Computed values

At the PBE+D3(BJ) level, K5LiS6 [Amm2] shows a calculated minimum direct energy gap of 1.738 eV.